Calculated properties

harmonic transition-state theory on RPBE//rev-vdW-DF2 predicts that the reaction Al(CH3CH(CH2)CH3)3Cl* + Cu* → Al(CH3CH(CH2)CH3)2Cl* + Cu(CH3CH(CH2)CH3)* on Al/Cu-terminated θ-CuAl2(101) (remark: only an estimate, as no saddle converged) has a log10 of the forward rate constant in s⁻¹ (200 °C, per site at unit coverages) of 7.7, a log10 of the forward rate constant in s⁻¹ (300 °C, per site at unit coverages) of 8.7 and a log10 of the forward rate constant in s⁻¹ (400 °C, per site at unit coverages) of 9.4.
r²SCAN+rVV10 gives O-covered Pd(111) at a coverage of 15.3 O atoms/nm², starting from the clean surface (A = 0.79 nm² per surface cell) (remark: a rebuilt layer, which a real surface needn't reach; from a provisional projection; its electronic state is in doubt; r2SCAN+rVV10's magnetism here may be an artefact) a mean O-Pd ICOHP (added O bonded to 4 Pd, with at least one of those over 0.6 Å above it) of -2.70 eV and a mean O-Pd bond order ICOBI (added O bonded to 4 Pd, with at least one of those over 0.6 Å above it) of 0.33.
optB88-vdW on rev-vdW-DF2 geometries gives an ordered monolayer of the thiol C7H8S (R-SH → RS* + ½ H2, R = benzyl) on bare Rh(111) (4.02 molecules per nm², 2 per cell) (remark: this kind of calculation missed its lab check; such changes were mostly too negative; noisy by about 0.05 eV) a change in work function on coating of -1.52 eV.
r2SCAN meta-GGA predicts that V_O near the SiO2/polar-face 4H-SiC interface (model 3) (0.6 Å into the amorphous SiO2 from interface 2, the C face, (000-1), of 4H-SiC against SiO2, total charge +1, reaction: among the atoms of Si-H-C, a step that breaks C-H and Si-H and forms C-Si and O-H) (remark: one path at one site in one model; a more direct path may be much lower; the reactants have a lower arrangement; the products have a lower arrangement; only H's modes are counted; not checked against measurements) has a zero-point correction to the forward barrier (with hydrogen) of -0.119 eV, a zero-point correction to the forward barrier (with deuterium) of -0.084 eV, a zero-point correction to the reverse barrier (with hydrogen) of -0.134 eV, a zero-point correction to the reverse barrier (with deuterium) of -0.095 eV, a zero-point correction to the reaction energy (with hydrogen) of 0.015 eV and a zero-point correction to the reaction energy (with deuterium) of 0.010 eV.
r²SCAN+rVV10 predicts that the reaction CH3Cl(g) → CH3* + Cl* (dissociative adsorption; CH3 goes to the C atom and Cl to the Si atom) at two bonded surface atoms (bare Si and bare C) on otherwise H-terminated 4H-SiC(11-20) (lateral cell size 1.07 nm²) (remark: charges from the smooth valence density) has a Bader charge of the reacting Si atom at the transition state of 2.74 e and a Bader charge of the reacting Cl atom at the transition state of -0.57 e.
ωB97M-V/SMD//B3LYP-D4 gives the aqueous cleavage of the Sn-O bond of Sn(CH3)(OH)2-OSn(OH)2CH3 (a cluster model of a tin-oxo resist) by HF (3 further explicit waters, etchant at 1 mol/L, a path on which the metal first binds the new group) (remark: this method missed its lab check; the metal has fewer neighbors than in many solids, so may react far more easily than its film; the metal may hold too few waters; ωB97M-V's barriers on metals are below measured ones; forms with a further bridge, which can be much lower, were left out) a Gibbs energy barrier at 25 °C (largest rise from the reactants or any minimum reached first) of 25.2 kJ/mol and a log10 of the Eyring rate per bond in s⁻¹ (25 °C, 1 mol/L of etchant) of 8.4.
r²SCAN+rVV10 gives the band of the O-H stretch of hydrogen-bonded OH bonded to Si (the lower in wavenumber of 2 such; one mode per cell) at the reacting site after the step O-SiMe3* + SiH2(NEt2)2 → O-SiH2(NEt2)* + SiMe3(NEt2) (earlier: SiMe3(NMe2) binds at O-H and loses NMe2 as HNMe2) on SiO2(101) (α-cristobalite, 4.9 single silanols/nm²) (A_cell = 1.6 nm²) (remark: such values missed their lab check in r2SCAN+rVV10; the product may have lower forms; rough for a hydrogen-bonded group) an anharmonic wavenumber (Morse estimate) of 2638 cm-1.
RPBE-D3//r²SCAN+rVV10 predicts that Ti(OiPr)4 adsorbed on Ge(100)-(2×1), with one OH and one H on each dimer, and every OH on the same side of the row (coverage 0.39 per nm², reacted: TiC12H29O5 (with OH from the surface, on Ge)) (remark: not checked against measurements; other products may be lower) has a reactive adsorption energy from the gas (negative if exothermic) of -0.97 eV.
LAK on r²SCAN geometries predicts that an O atom (bonded to 2 In and 1 Zn; 2.79 Å from the defect) at an O vacancy holding one H (charge -1; as H on metal; the missing O was bonded to 3 In; nearest metals In at 1.7 Å, In at 1.8 Å, In at 2.2 Å, Zn at 3.1 Å and In at 3.2 Å) in amorphous InGaZnO4 (remark: such values missed their lab check; a learned potential made the glass; it may ionize in a larger cell; metals trap two of the electrons, and in HSE06 such forms are almost never as stable as charge +1) has a quadrupole coupling C_Q of ¹⁷O of 3.82 MHz.
r2SCAN meta-GGA predicts that an isolated [110] wire in vacuum, 1.21 nm in diameter, of Ru2Al3 in I4/mmm, tetragonal (longitudinal transport at 300 K, one 37-atom Al22Ru15 unit per period) (remark: not checked against measurements; magnetic here, unlike the bulk, perhaps spuriously; functionals differ widely on its moments) has a ballistic conductance of 5.25 G₀, a ballistic conductance per cross-sectional area of 0.354 ×10¹⁵ S/m², a ratio to the bulk's ballistic conductance per area of 0.690, a ratio to the bulk's conductivity (at the same constant relaxation time) of 0.379 and a share of the ballistic conductance in the majority spin channel of 58 %.
r²SCAN+rVV10 gives Hf0.5Zr0.5O2:Y,F (antipolar Pbca, Y = 12.5% of cations, F = 6.25% of anions) (fully relaxed Hf14Zr14Y4O60F4 supercell, one special quasi-random structure) an effective coordination number of O of 3.4, a mean bond length of O of 2.148 Å, an effective coordination number of F of 2.9 and a mean bond length of F of 2.229 Å.
PBEsol ΔSCF on r²SCAN+rVV10 geometries predicts that an O atom (bonded to C and Hf, and to Al of the surface) of intact adsorbed Hf(MeCp)2Me(OMe) on am-Al2O3 with a surface OH concentration of 7.2 per nm² (coverage 0.45 × 10¹⁴ cm⁻²) (remark: not checked against measurements; one small patch, and a learned potential made the glass; the surface is metastable, as it has a lower form; a bond of the surface opens) has a core-level O 1s binding-energy shift (relative to O bonded to C and Hf in gaseous Hf(MeCp)2Me(OMe)) of 0.20 eV.
r²SCAN+rVV10 predicts that AlMe2(OiPr) adsorbed on W(110), with half a layer of O in threefold hollows (2×1) (associative (non-dissociative) adsorption at 0.88 nm⁻²) (remark: at best metastable, as a reacted form is lower in r2SCAN+rVV10) has a net Bader charge on the adsorbate of 0.19 e and a work function change on adsorption of -0.51 eV.
HSE06 ΔSCF on r²SCAN geometries gives an O atom (neighbours Ga at 1.94 Å (which has 4 O), Ga at 2.12 Å (5 O), In at 2.15 Å (6 O), In at 2.30 Å (4 O); 2.18 Å from the defect) at an O vacancy with one H 3.5 Å away (charge -1; as H on metal; the missing O was bonded to 1 In and 2 Ga; the metals nearest to the vacant site are In at 1.5 Å, Ga at 1.7 Å, In at 2.6 Å, Ga at 2.9 Å and Ga at 3.2 Å) in amorphous In-Ga-Zn oxide (In:Ga:Zn = 1:2:1) (remark: not checked against measurements; a learned potential made the glass; metals trap two of the electrons, and in HSE06 such forms are almost never as stable as charge +1; without the cell's charged background, about 0.2 eV higher per unit of positive charge) a core-level O 1s binding-energy shift (relative to its element's mean in the defect-free film) of -1.31 eV.
rev-vdW-DF2 gives the reaction SiH2SiH2* → 2 SiH2* on Si-terminated Mo3Si(110) precovered with 17.7 F per nm² (1.35 nm² cell) (remark: not checked against measurements; the surface itself rearranges; only a state on top of the layer, and a chemisorbed one may have been missed; the layer rearranges into a higher form than its reference, and a lower one may exist; an adsorbed state may be short-lived) a reaction energy (each species adsorbed separately) of 0.99 eV.
rev-vdW-DF2 with HSE06 band edges gives silicon at an interstitial site (Si_i) in ordered In0.25Al0.75As in P-43m, cubic (ordered alloy, elemental reference states for all atomic chemical potentials) (remark: a lower state may be missing; not checked against measurements) a formation energy with Fermi level in mid gap of 3.57 eV and a most stable charge with Fermi level in mid gap of 2 e.
RPBE//rev-vdW-DF2 predicts that cyclo[CH(SiH)CHCHCHCH](ads) → cyclo[CH(Si)CHCHCHCH](ads) + H(ads) over Si-terminated Mo5Si3 (110) has an activation barrier from the adsorbed reactant of 0.80 eV.
HSE06 on r²SCAN geometries predicts that a Ga atom (bonded to 4 O; 2.31 Å from the defect) at an O vacancy with one H 2.1 Å away (charge -1; as H on metal; the missing O was bonded to 3 Ga; the metals nearest to the vacant site are Ga at 1.4 Å, Ga at 1.6 Å, Ga at 2.2 Å, Ga at 3.2 Å and Ga at 3.6 Å) in a-Ga2O3 (remark: such values missed their lab check; a learned potential made the glass; metals trap two of the electrons) has a quadrupole coupling C_Q of ⁷¹Ga of -18.0 MHz.
rev-vdW-DF2 gives an ordered monolayer of the carboxylic acid C12H22O2 (R-COOH → RCOO* + ½ H2, R = undec-10-enyl) on bare Ir(111) surface (surface density 5.24 molecules per nm², 1 in each cell) (remark: this kind of calculation missed its lab check) a monolayer thickness (from the uncoated surface's top atom to the molecules', not counting H) of 15.3 Å.
HSE06 hybrid DFT gives the tin-tin pair (SnHf–SnHf) in monoclinic hafnium oxide in P21/c, monoclinic (lowest-energy configuration for each charge state) (remark: its two charges lie on unlike sites or axes; not checked against measurements) a transition level above valence band (0/-2) of 4.45 eV, a pressure coefficient of the transition level's height above the valence band (0/-2) of 50 meV/GPa and a pressure coefficient of the transition level's depth below the conduction band (0/-2) of -50 meV/GPa.
r²SCAN+rVV10//rev-vdW-DF2 gives the surface reaction SiCl3N(C(CH3)(NCH3))(CH3)(ads) → Me-amd(ads) + SiCl3(ads) on CoSi2(110) (Co/Si termination) (Me-amd: N,N'-dimethylacetamidinate) (remark: not checked against measurements; a lower, chelated state may have been missed) a reaction energy (each species adsorbed separately) of -1.62 eV.
r2SCAN meta-GGA predicts that the aluminum-yttrium pair (AlZr–YHf) in ordered Hf0.5Zr0.5O2 in Pc, monoclinic (-2 charge state, polar o-phase, Hf and Zr ordered on alternate (001) planes) has a Bader charge of O (one atom 1.0 Å from the defect's centre) of -1.45 e, a Bader charge of O (one atom 1.8 Å from the defect's centre) of -1.40 e, a Bader charge of O (one atom 2.4 Å from the defect's centre) of -1.34 e, a Bader charge of O (one atom 2.7 Å from the defect's centre) of -1.35 e, a Bader charge of O (one atom 2.8 Å from the defect's centre) of -1.41 e and a Bader charge of O (one atom 3.0 Å from the defect's centre, the lower in value of 2 sorts there) of -1.42 e.
r2SCAN meta-GGA predicts that a Zn atom (bonded to 4 O; 3.80 Å from the defect) at interstitial H (charge -1; as a hydroxyl; nearest metals Zn at 2.2 Å, Zn at 2.4 Å, Ga at 2.4 Å, Zn at 2.7 Å and Zn at 2.8 Å) in a-In–Ga–Zn–O with cation ratio In:Ga:Zn = 1:3:6 (remark: not checked against measurements; a learned potential made the glass; metals trap two of the electrons, and in HSE06 such forms are almost never as stable as charge +1; includes a lasting rearrangement of the glass; without the cell's charged background, about 0.2 eV higher per unit of positive charge; with the core hole its sign may differ) has an initial-state Zn 1s binding-energy shift (relative to its element's mean in the defect-free film) of 0.25 eV and an initial-state Zn 1s binding-energy shift (relative to the same atom without the defect) of -0.01 eV.
optB88-vdW//rev-vdW-DF2 predicts that Al(CH3)2Cl* → Al(CH3)Cl* + CH3* on Al-terminated Al3Ti(110) with 3.6 N(CH3)2 nm⁻² preadsorbed (lateral cell area: 1.4 nm²) (remark: the same calculation in rev-vdW-DF2 missed its lab check on clean surfaces' barriers; an adsorbed state may be short-lived; the layer rearranges into a higher form than its reference, and a lower one may exist; no saddle, as the path falls straight to the products) has an energy of the proposed path's top above the adsorbed reactant of 0.29 eV.
r2SCAN meta-GGA predicts that an O atom (bonded to 2 In and 1 Ga; 2.47 Å from the defect) at interstitial H (charge -1; as H on metal; nearest metals Zn at 1.7 Å, Ga at 2.0 Å, In at 2.2 Å, In at 2.3 Å and Zn at 2.9 Å) in a-In–Ga–Zn–O with cation ratio In:Ga:Zn = 2:3:1 (remark: such values missed their lab check; a learned potential made the glass; usually not the lowest form at this charge) has a quadrupole coupling C_Q of ¹⁷O of 5.01 MHz and a field-gradient asymmetry η of 0.48.
LAK on r²SCAN geometries gives an O atom (bonded to 1 Ga and 3 Zn; 3.90 Å from the defect) at an O vacancy (charge 0; the missing O was bonded to 2 In, 1 Ga and 1 Zn; nearest metals In at 1.7 Å, In at 1.9 Å, Zn at 2.6 Å, Ga at 3.2 Å and Ga at 3.3 Å) in amorphous In-Ga-Zn oxide (In:Ga:Zn = 5:1:3) (remark: such values missed their lab check; a learned potential made the glass) a quadrupole coupling C_Q of ¹⁷O of 3.18 MHz.
LDA on r²SCAN+rVV10 geometries predicts that a shorted capacitor of polar (Pca21) Hf0.5Zr0.5O2 (001) between W(110) electrodes (8 cation planes thick, ordered alloy, bcc W strained to fit the film, single domain, polarization counted from cubic fluorite, with Sn in place of all the outermost cations at its top interface, polarized away from the top interface) (remark: not checked against measurements; an interface reacted) has an out-of-plane electric field in the film (negative if it opposes the polarization) of -1.6 MV/cm.
rev-vdW-DF2 gives 2L AlSe with GaSe-type layers in antiparallel orientation and AbbA CbbC registry (sites labeled bottom to top, uppercase for anions and lowercase for cations) (remark: not checked against measurements; sensitive to the choice of valence shells) an energy relative to AbbA BaaB stacking of -0.20 meV per unit cell and an interlayer spacing between the facing atomic planes of 3.257 Å.
r2SCAN meta-GGA predicts that an In atom (bonded to 5 O; to 6 O without the defect; 2.00 Å from the defect) at an O vacancy (charge +2; the missing O was bonded to 4 In; nearest metals In at 2.0 Å, In at 2.6 Å, In at 2.6 Å, In at 2.7 Å and In at 3.6 Å) in a-In–Ga–Zn–O with cation ratio In:Ga:Zn = 4:1:1 (remark: such values missed their lab check, which had only other elements; a learned potential made the glass; includes a lasting rearrangement of the glass) has a quadrupole coupling C_Q of ¹¹⁵In of -243 MHz and a field-gradient asymmetry η of 0.40.
scalar-relativistic LDA predicts that the lutetium–mercury neutral-atom pair in isolation (zero of energy at infinitely separated atoms, lowest electronic state obtained) (remark: not checked against measurements) has an interaction energy (2.8 Å apart) of -0.718 eV.
RPBE on r²SCAN geometries gives vanadium-site yttrium (Y_V) in vanadium aluminum carbide in P63/mmc, hexagonal (remark: not checked against measurements) a solution energy (against bulk Y and bulk V) of 2.23 eV.
HSE06 hybrid DFT predicts that the silicon-titanium pair (SiHf–TiHf) in hafnon (hafnium silicate) (lowest-energy configuration for each charge state) (remark: the supercell may bias an open shell's anisotropy; not checked against measurements) has a slope of the formation energy with tensile biaxial strain in the (001) plane (charge -1, Fermi level at the valence band top) of 352 meV/%, a slope of the formation energy with tensile strain under uniaxial stress along [100] (charge -1, Fermi level at the valence band top, minimum over orientations) of 104 meV/% and a slope of the formation energy with tensile strain under uniaxial stress along [100] (charge -1, Fermi level at the valence band top, maximum over orientations) of 231 meV/%.